Computed values

Crystal & System & Theory & Remark & Result \\
\hline
Si(100)-(2×1):H with one H per dimer atom & etch step (*Si)2(*SiH)Si• + SF6(g) → (*Si)2(*SiH)SiF + SF5(g) (the dangling bond taking F from SF6), in-plane cell area of 1.18 nm² & transition-state theory on r²SCAN+rVV10 & this method missed its lab check on barriers; semilocal DFT tends to lower or remove radicals' barriers & log10 of the elementary-step rate per free surface site in s⁻¹ from the gas at p = 1 Torr and T = 25 °C 0.8; log10 of the elementary-step rate per free surface site in s⁻¹ from the gas at p = 1 Torr and T = 250 °C 2.1; log10 of the elementary-step rate per free surface site in s⁻¹ from the gas at p = 1 Torr and T = 600 °C 3.0; decadic logarithm of the barrier-crossing rate constant in s⁻¹ from the adsorbed state at 25 °C 7.6; decadic logarithm of the barrier-crossing rate constant in s⁻¹ from the adsorbed state at 250 °C 10.1; decadic logarithm of the barrier-crossing rate constant in s⁻¹ from the adsorbed state at 600 °C 11.6 \\
bare (110) surface of GaAs & etch step *AsH + HF(g) → F (on 1 Ga) + *AsH-H (HF splitting its H-F bond; once the site has reacted with 1 HF), in-plane cell area of 1.35 nm² & transition-state theory on HSE06-D3(BJ)//r²SCAN+rVV10 & not checked against measurements & log10 of the elementary-step rate per free surface site in s⁻¹ from the gas at p = 1 Torr and T = 250 °C -1.4; log10 of the elementary-step rate per free surface site in s⁻¹ from the gas at p = 1 Torr and T = 600 °C 0.4; decadic logarithm of the barrier-crossing rate constant in s⁻¹ from the adsorbed state at 25 °C -8.7; decadic logarithm of the barrier-crossing rate constant in s⁻¹ from the adsorbed state at 250 °C 0.8; decadic logarithm of the barrier-crossing rate constant in s⁻¹ from the adsorbed state at 600 °C 5.9 \\
hydroxylated α-cristobalite SiO₂(101) with 4.9 single silanols per nm² & reaction O-Mo(NtBu)2(NMe2)* + H2O → O-Mo(NtBu)(NHtBu)(NMe2)(OH)* (addition across a double bond; following O-H* + Mo(NtBu)2(NMe2)2 → O-Mo(NtBu)2(NMe2)* + HNMe2; the grafted Mo is bonded to one O of the surface), surface supercell of 1.63 nm² & transition-state theory on RPBE//r²SCAN+rVV10 & not checked against measurements & common logarithm of the barrier-crossing frequency per free site, in s⁻¹, from the gas at 1 Torr and 100 °C -5.9; common logarithm of the barrier-crossing frequency per free site, in s⁻¹, from the gas at 1 Torr and 200 °C -4.3; common logarithm of the barrier-crossing frequency per free site, in s⁻¹, from the gas at 1 Torr and 300 °C -3.3; common logarithm of the barrier-crossing frequency per free site, in s⁻¹, from the gas at 1 Torr and 400 °C -2.5; log k (base 10, s⁻¹) referenced to the adsorbed state, T = 100 °C 2.8 \\
GaN(0001) with every top Ga atom capped, three in four by OH and one in four by H₂O & reaction O-H* + WF6 → O-WF5* + HF (first ligand exchange), surface supercell of 1.05 nm² & transition-state theory on rev-vdW-DF2//r²SCAN+rVV10 & r2SCAN+rVV10 missed its lab check on barriers; a higher saddle may lie on the way; other bonds change too; the polar slab has an unscreened field & common logarithm of the barrier-crossing frequency per free site, in s⁻¹, from the gas at 1 Torr and 200 °C 3.3; common logarithm of the barrier-crossing frequency per free site, in s⁻¹, from the gas at 1 Torr and 300 °C 2.7; common logarithm of the barrier-crossing frequency per free site, in s⁻¹, from the gas at 1 Torr and 400 °C 2.4; log k (base 10, s⁻¹) referenced to the adsorbed state, T = 100 °C 1.1; log k (base 10, s⁻¹) referenced to the adsorbed state, T = 200 °C 3.8; log k (base 10, s⁻¹) referenced to the adsorbed state, T = 300 °C 5.6 \\
Ge(110), with one H on each top Ge atom & etch step (*Ge)(*GeH)Ge(OH)2 + H2O(g) → (*GeH)Ge(OH)3 + *GeH (H2O breaking the Ge-Ge back bond; once the site has reacted with 1 H2O), 1.36 nm² cell & transition-state theory on HSE06-D3(BJ)//r²SCAN+rVV10 with a ωB97M-V cluster correction & r2SCAN+rVV10 missed its lab check on barriers & log10 of the elementary-step rate per free surface site in s⁻¹ from the gas at p = 1 Torr and T = 25 °C -11.9; log10 of the elementary-step rate per free surface site in s⁻¹ from the gas at p = 1 Torr and T = 250 °C -5.5; log10 of the elementary-step rate per free surface site in s⁻¹ from the gas at p = 1 Torr and T = 600 °C -2.0; decadic logarithm of the barrier-crossing rate constant in s⁻¹ from the adsorbed state at 25 °C -8.1; decadic logarithm of the barrier-crossing rate constant in s⁻¹ from the adsorbed state at 250 °C 0.9; decadic logarithm of the barrier-crossing rate constant in s⁻¹ from the adsorbed state at 600 °C 5.7 \\
diamond (111) (H-terminated apart from the reacting site) & reaction PH3(g) → PH2* + H* (dissociative adsorption) at two neighbouring top atoms (bare C and bare C), surface supercell of 0.88 nm² & transition-state theory on RPBE//r²SCAN+rVV10 & r2SCAN+rVV10 missed its lab check on barriers; a spin crossing wasn't calculated; a structure isn't fully relaxed; its electronic state is in doubt & common logarithm of the barrier-crossing frequency per free site, in s⁻¹, from the gas at 1 Torr and 700 °C 2.3; common logarithm of the barrier-crossing frequency per free site, in s⁻¹, from the gas at 1 Torr and 900 °C 2.5; common logarithm of the barrier-crossing frequency per free site, in s⁻¹, from the gas at 1 Torr and 1100 °C 2.8 \\
bare TiN(100) surface & reaction B2H6 → H* + B2H5* (dissociative adsorption), surface supercell of 1.16 nm² & transition-state theory on rev-vdW-DF2//r²SCAN+rVV10 & r2SCAN+rVV10 missed its lab check on barriers; a lower path may exist & common logarithm of the barrier-crossing frequency per free site, in s⁻¹, from the gas at 1 Torr and 100 °C -13.2; common logarithm of the barrier-crossing frequency per free site, in s⁻¹, from the gas at 1 Torr and 200 °C -10.0; common logarithm of the barrier-crossing frequency per free site, in s⁻¹, from the gas at 1 Torr and 300 °C -7.8; common logarithm of the barrier-crossing frequency per free site, in s⁻¹, from the gas at 1 Torr and 400 °C -6.3; log k (base 10, s⁻¹) referenced to the adsorbed state, T = 100 °C -7.7; log k (base 10, s⁻¹) referenced to the adsorbed state, T = 200 °C -3.3 \\
m-WO₃(001) (clean) & reaction NH3 → NH2* + H* (dissociative adsorption), surface supercell of 1.08 nm² & transition-state theory on RPBE//r²SCAN+rVV10 & r2SCAN+rVV10 missed its lab check on barriers; the saddle may be that of another motion & common logarithm of the barrier-crossing frequency per free site, in s⁻¹, from the gas at 1 Torr and 400 °C -9.8; log k (base 10, s⁻¹) referenced to the adsorbed state, T = 100 °C -16.0; log k (base 10, s⁻¹) referenced to the adsorbed state, T = 200 °C -9.9; log k (base 10, s⁻¹) referenced to the adsorbed state, T = 300 °C -5.8; log k (base 10, s⁻¹) referenced to the adsorbed state, T = 400 °C -3.0 \\